When AuYSrTe3 (P21/m, #11) is calculated with r2SCAN+rVV10, the average self-force constant of Sr is 59 N/m, the average self-force constant of Y is 102 N/m, the average self-force constant of Au is 34 N/m and the average self-force constant of Te is 86 N/m. We ran r2SCAN+rVV10 and r2SCAN on ZrGeTeSe3 (Cmc21, #36) and found that its C11 is 108 GPa, its C12 is 14.2 GPa, its C13 is 14.6 GPa, its C22 is 28.0 GPa, its C23 is 17.0 GPa and its C33 is 75.4 GPa. We ran r2SCAN on Y3ONSe2 (C2/m, #12) (temperature: 600 K) and found that its 50% quantile of the κL-weighted phonon frequency distribution is 68 cm⁻¹ and its 90% quantile of the κL-weighted phonon frequency distribution is 182 cm⁻¹. When LuNiO3 (P21/c) (at 600 K) is calculated with r2SCAN+U, the 50% quantile of the κL-weighted phonon frequency distribution is 63 cm⁻¹ and the 90% quantile of the κL-weighted phonon frequency distribution is 261 cm⁻¹. We ran r2SCAN on ZrHfO4 (P-4m2, #115) and found that its sum of the 0 K compliance matrix elements S11 and S12 is 1.72 1/TPa, its S13 at 0 K is -0.37 1/TPa and its S33 at 0 K is 3.54 1/TPa. When AlBiSe (P21/m, #11) (temperature: 600 K) is calculated with r2SCAN+rVV10, the cubic anharmonicity of the forces at classical thermal amplitudes as a percentage of the harmonic term is 24, the percentage of the inverse lifetime of heat-carrying phonons due to four-phonon collisions is 16 and the percentage contribution of tunneling to thermal conductivity is 3. We ran r2SCAN+rVV10 on SnMg2SiAs4 (I-4, #82) (temperature: 300 K) and found that its lattice thermal conductivity κL in the a direction is 13 W m-1 K-1, its κ_lat (b axis) is 13 W m-1 K-1 and its κph ∥ c is 13 W m-1 K-1. We ran r2SCAN on Al2Er3 (P42/mnm, #136) and found that its 298 K rms displacement ⟨u_c²⟩^(1/2) of erbium atoms is 0.092 angstrom, its root-mean-square displacement of erbium perpendicular to the c axis at 298 K is 0.093 angstrom, its 298 K rms displacement ⟨u_c²⟩^(1/2) of aluminum atoms is 0.098 angstrom and its root-mean-square displacement of aluminum perpendicular to the c axis at 298 K is 0.090 angstrom.